Calculated properties

wurtzite ZnS (P63mc), Cr substituting for Zn, 5.56% Cr by optB88-vdW -> net μ_spin per cell 4 μB, maximum spin magnetic moment on a single atom 3.730 μB
In4P2AsSb (P-4m2), Ge substituting for Sb, 1 in 4 by GGA-PBEsol (remark: doubtful) -> net μ_spin per cell 0.259 μB, maximum spin magnetic moment on a single atom 0.065 μB
trigonal La3Y2LuO9 (P3m1, no. 156), point defect V_Y^0 (site 1 of 2), simulation box of 30 atoms by GGA-PBEsol (remark: doubtful: the moment doesn't fit the electron count, so bands are partly filled on this k-mesh) -> net μ_spin per cell 1.262 μB, maximum spin magnetic moment on a single atom 0.421 μB
MnPd2O6 (P-31m), neutral Pd vacancy, 27-atom cell by r2SCAN+rVV10 -> net μ_spin per cell 5 μB, maximum spin magnetic moment on a single atom 2.198 μB
tetragonal BaLa2FeS5 (I4/mcm, no. 140), point defect V_Ba^0, simulation box of 36 atoms by r²SCAN -> net μ_spin per cell 18 μB, maximum spin magnetic moment on a single atom 3.507 μB
tetragonal Mg2CdHgTe4 (I-4, no. 82), point defect Sb_Te, 1-in-16 replacement by GGA-PBEsol (remark: doubtful: the moment doesn't fit the electron count, so bands are partly filled on this k-mesh) -> net μ_spin per cell 0.773 μB, maximum spin magnetic moment on a single atom 0.184 μB
CsClF2 (R-3m), S substituting for Cl, 1 in 8 by GGA-PBEsol -> net μ_spin per cell 1 μB, maximum spin magnetic moment on a single atom 0.370 μB
orthorhombic Ga3AlAs2Sb2 (Cmm2, no. 35), point defect Al_As^0, simulation box of 32 atoms by r2SCAN+D3(BJ)-ATM (remark: doubtful) -> net μ_spin per cell 0.296 μB, maximum spin magnetic moment on a single atom 0.043 μB
trigonal Ga2Al2P3Sb (P3m1, no. 156), point defect V_Sb^0, simulation box of 32 atoms by r²SCAN (remark: doubtful: the moment doesn't fit the electron count, so bands are partly filled on this k-mesh) -> net μ_spin per cell 0.556 μB, maximum spin magnetic moment on a single atom 0.059 μB
hexagonal Mg2Ge3O8 (P6_3mc, no. 186), point defect Cu_Mg (4-fold site), 1-in-4 replacement by LDA+U -> net μ_spin per cell 1 μB, maximum spin magnetic moment on a single atom 0.572 μB
tetragonal ZnAl2Te4 (zinc aluminum telluride) (P-42m, no. 111), point defect In_Zn, 1-in-4 replacement by GGA-PBEsol (remark: doubtful: the moment doesn't fit the electron count, so bands are partly filled on this k-mesh) -> net μ_spin per cell 0.808 μB, maximum spin magnetic moment on a single atom 0.148 μB
monoclinic P2Se (P2_1/m, no. 11), point defect Sb_Se, 1-in-8 replacement by rev-vdW-DF2 (remark: doubtful: the moment doesn't fit the electron count, so bands are partly filled on this k-mesh) -> net μ_spin per cell 0.789 μB, maximum spin magnetic moment on a single atom 0.145 μB